Calculated properties

Within DFT-LDA, a free-standing 2D crystal of TiPbPBr (remark: doubtful) is found to have an E_vac − EF of 4.2 eV.
Within DFT-LDA, a free-standing 2D crystal of ordered Hf0.5Ti0.5Se2 is found to have an E_vac − EF of 5.6 eV.
Within DFT-LDA, a free-standing 2D crystal of Y2C2IBr (uniaxial strain εyy = +3%, y in-plane and ⊥ shortest lattice vector) (remark: doubtful) is found to have an E_vac − EF of 4.9 eV.
Within HSE06 hybrid DFT, a sheet of Mn2PBiS6 (remark: doubtful: this k-mesh is coarse for a metal) is found to have an E_vac − EF of 6.1 eV.
Within DFT (PBEsol), a free-standing 2D crystal of ordered ReS0.5Se1.5 (remark: doubtful) is found to have an E_vac − EF of 4.2 eV.
Within DFT-LDA, a free-standing 2D crystal of titanium(IV) selenide (TiSe2) is found to have an E_vac − EF of 5.5 eV.
Within DFT-LDA, a free-standing 2D crystal of TiReS2Se2 (remark: doubtful) is found to have an E_vac − EF of 5.9 eV.
Within DFT (PBEsol), a free-standing 2D crystal of ordered TiSe1.5S0.5 is found to have an E_vac − EF of 5.4 eV.
A free-standing 2D crystal of MoVTe4 was studied in DFT (PBEsol), where its E_vac − EF equals 4.9 eV.
A free-standing 2D crystal of VHfS2Se2 (biaxial in-plane strain ε = +1.5%) was studied in DFT-LDA, where its E_vac − EF equals 5.9 eV.
A sheet of AuInS2 (on the lattice of AuInSe2) was studied in HSE06 hybrid DFT (remark: doubtful: this k-mesh is coarse for a metal), where its E_vac − EF equals 4.7 eV.
Within r2SCAN meta-GGA, a free-standing 2D crystal of niobium(IV) selenide (NbSe2) (biaxial in-plane strain ε = -0.5%) is found to have an E_vac − EF of 5.7 eV.
Within DFT (PBE), a free-standing 2D crystal of Zr4SSeTe6 is found to have an E_vac − EF of 4.9 eV.
Within DFT (PBE), a free-standing 2D crystal of WVS4 (biaxial in-plane strain ε = -3%) is found to have an E_vac − EF of 5.8 eV.
A sheet of Sn3SSe3Te2 was studied in optB88-vdW (remark: doubtful), where its E_vac − EF equals 5.7 eV.
Within DFT (PBEsol), a free-standing 2D crystal of Cr2PbGeI2 (biaxial in-plane strain ε = +0.5%) (remark: doubtful) is found to have an E_vac − EF of 4.6 eV.
A sheet of FeTaSe4 (+1.2% uniaxial strain along a shortest lattice vector) was studied in r2SCAN meta-GGA, where its E_vac − EF equals 5.0 eV.
A sheet of WS2 (+1.5% uniaxial strain along a shortest lattice vector) was studied in rSCAN, where its E_vac − EF equals 6.0 eV.
A free-standing 2D crystal of TiSSe was studied in DFT-LDA (remark: doubtful), where its E_vac − EF equals 5.7 eV.
Within DFT (PBE), a free-standing 2D crystal of VWS2Se2 is found to have an E_vac − EF of 5.5 eV.
A free-standing 2D crystal of ScGeInTe4 was studied in DFT (PBEsol) (remark: doubtful), where its E_vac − EF equals 5.1 eV.
Within DFT (PBE), a free-standing 2D crystal of MoZrTaSe6 is found to have an E_vac − EF of 5.0 eV.
A sheet of CrTaTe4 was studied in DFT (PBE), where its E_vac − EF equals 4.5 eV.
Within DFT (PBEsol), a free-standing 2D crystal of Nb3S4Se2 (remark: doubtful) is found to have an E_vac − EF of 5.8 eV.